When S substituting for Ti at the unstable stacking fault for 1/3[-12-10] slip on (10-10) in Ti [P63/mmc, No. 194] is calculated with DFT (r2SCAN) (remark: not checked against measurements; a lower structure may be missing; this method probably overstates the magnetism), the segregation energy at the site closest to the fault plane (negative = bound) is -0.181 eV and the minimum segregation energy among sites near the fault, negative if attractive is -0.725 eV.
We ran r²SCAN+rVV10 on rescaled rev-vdW-DF2 geometries on one Nb atom filling a single Ni vacancy 1.4 Å beneath the Al-terminated (100) facet of NiAl (remark: the same calculation in rev-vdW-DF2 missed its lab check on pure metals; metastable, as a structure with a displaced host atom lies lower) and found that its E_segr from a like site at 4.3 Å depth to this site (negative if exothermic) is -1.09 eV.
We ran DFT (r2SCAN) on Cr on Zr's site at the coherent twin boundary through the cations on (111) in ZrN [Fm-3m] (remark: not checked against measurements) and found that its segregation energy at the site closest to the fault plane (negative = bound) is 0.498 eV, its minimum segregation energy among sites near the fault, negative if attractive is -0.070 eV and its change in fault energy per 1% of sites, estimated for a dilute random solid solution is 2.6 mJ/m².